r²SCAN with spin–orbit coupling gives n-type carriers in cubic ZrV2O7 in Pa-3, no. 205 a Seebeck coefficient (1e+18 cm⁻³ doping, 900 K) of -723 μV/K, a Seebeck coefficient (1e+19 cm⁻³ doping, 900 K) of -524 μV/K, a Seebeck coefficient (1e+20 cm⁻³ doping, 900 K) of -328 μV/K and a Seebeck coefficient (1e+21 cm⁻³ doping, 900 K) of -143 μV/K. r²SCAN with spin–orbit coupling predicts that n-type carriers in tetragonal indium molybdenum oxide (In2MoO6) in P4_2/mnm, no. 136 has a Seebeck coefficient (1e+18 cm⁻³ doping, 900 K) of -615 μV/K, a Seebeck coefficient (1e+19 cm⁻³ doping, 900 K) of -419 μV/K, a Seebeck coefficient (1e+20 cm⁻³ doping, 900 K) of -230 μV/K and a Seebeck coefficient (1e+21 cm⁻³ doping, 900 K) of -90 μV/K. r²SCAN with spin–orbit coupling predicts that holes in the valence band of monoclinic Rb2Si2O5 in C2/c, no. 15 (remark: The holes are so heavy that they may hop rather than move in bands, which the calculation assumes) has a Seebeck coefficient (1e+18 cm⁻³ doping, 900 K) of 807 μV/K, a Seebeck coefficient (1e+19 cm⁻³ doping, 900 K) of 608 μV/K, a Seebeck coefficient (1e+20 cm⁻³ doping, 900 K) of 410 μV/K and a Seebeck coefficient (1e+21 cm⁻³ doping, 900 K) of 213 μV/K. r²SCAN with spin–orbit coupling gives n-type carriers in rhombohedral TbH2Br in R-3m, no. 166 a Seebeck coefficient (1e+18 cm⁻³ doping, 900 K) of -792 μV/K, a Seebeck coefficient (1e+19 cm⁻³ doping, 900 K) of -594 μV/K, a Seebeck coefficient (1e+20 cm⁻³ doping, 900 K) of -397 μV/K and a Seebeck coefficient (1e+21 cm⁻³ doping, 900 K) of -207 μV/K. r²SCAN with spin–orbit coupling predicts that n-type carriers in monoclinic Ba(N3)Cl in P2_1/m, no. 11 has a Seebeck coefficient (1e+18 cm⁻³ doping, 900 K) of -651 μV/K, a Seebeck coefficient (1e+19 cm⁻³ doping, 900 K) of -453 μV/K, a Seebeck coefficient (1e+20 cm⁻³ doping, 900 K) of -258 μV/K and a Seebeck coefficient (1e+21 cm⁻³ doping, 900 K) of -91 μV/K. r²SCAN with spin–orbit coupling predicts that holes in LaZnPO in P4/nmm (remark: The undoped crystal's own electrons and holes change the coefficient by 10 μV/K or more up to 10¹⁸ per cm³ at 900 K, and the second set's often at heavier doping and lower temperature too. Those values hang on the gap, and on giving electrons and holes the same relaxation time. r2SCAN usually makes a gap too narrow. HSE06 gives these bands a gap of 1.40 eV) has a Seebeck coefficient (1e+18 cm⁻³ doping, 900 K) of 483 μV/K, a Seebeck coefficient (1e+19 cm⁻³ doping, 900 K) of 493 μV/K, a Seebeck coefficient (1e+20 cm⁻³ doping, 900 K) of 300 μV/K and a Seebeck coefficient (1e+21 cm⁻³ doping, 900 K) of 118 μV/K. r²SCAN with spin–orbit coupling gives holes in Ba2LaNbO6 in C2/m a Seebeck coefficient (1e+18 cm⁻³ doping, 900 K) of 876 μV/K, a Seebeck coefficient (1e+19 cm⁻³ doping, 900 K) of 678 μV/K, a Seebeck coefficient (1e+20 cm⁻³ doping, 900 K) of 479 μV/K and a Seebeck coefficient (1e+21 cm⁻³ doping, 900 K) of 283 μV/K. r²SCAN with spin–orbit coupling predicts that holes in the valence band of orthorhombic TeSO4 in Ima2, no. 46 has a Seebeck coefficient (1e+18 cm⁻³ doping, 900 K) of 804 μV/K, a Seebeck coefficient (1e+19 cm⁻³ doping, 900 K) of 606 μV/K, a Seebeck coefficient (1e+20 cm⁻³ doping, 900 K) of 407 μV/K and a Seebeck coefficient (1e+21 cm⁻³ doping, 900 K) of 206 μV/K. HSE06 with spin–orbit coupling predicts that holes in the valence band of tetragonal AgIn2PSe2 in I-4m2, no. 119 has a Seebeck coefficient (1e+18 cm⁻³ doping, 900 K) of 522 μV/K, a Seebeck coefficient (1e+19 cm⁻³ doping, 900 K) of 499 μV/K, a Seebeck coefficient (1e+20 cm⁻³ doping, 900 K) of 310 μV/K and a Seebeck coefficient (1e+21 cm⁻³ doping, 900 K) of 147 μV/K. HSE06 with spin–orbit coupling predicts that electrons in Ag3Bi3TiS8 in R-3m has a Seebeck coefficient (1e+18 cm⁻³ doping, 900 K) of 94 μV/K, a Seebeck coefficient (1e+19 cm⁻³ doping, 900 K) of -520 μV/K, a Seebeck coefficient (1e+20 cm⁻³ doping, 900 K) of -360 μV/K and a Seebeck coefficient (1e+21 cm⁻³ doping, 900 K) of -183 μV/K. HSE06 with spin–orbit coupling gives n-type carriers in rhombohedral ordered Mg0.5Cd0.5O in R-3m, no. 166 a Seebeck coefficient (1e+18 cm⁻³ doping, 900 K) of -466 μV/K, a Seebeck coefficient (1e+19 cm⁻³ doping, 900 K) of -272 μV/K and a Seebeck coefficient (1e+20 cm⁻³ doping, 900 K) of -107 μV/K. HSE06 with spin–orbit coupling predicts that holes in the valence band of G-La2Si2O7 in P2_1/c, no. 14 (remark: The holes are so heavy that they may hop rather than move in bands, which the calculation assumes) has a Seebeck coefficient (1e+18 cm⁻³ doping, 900 K) of 845 μV/K, a Seebeck coefficient (1e+19 cm⁻³ doping, 900 K) of 647 μV/K, a Seebeck coefficient (1e+20 cm⁻³ doping, 900 K) of 448 μV/K and a Seebeck coefficient (1e+21 cm⁻³ doping, 900 K) of 252 μV/K.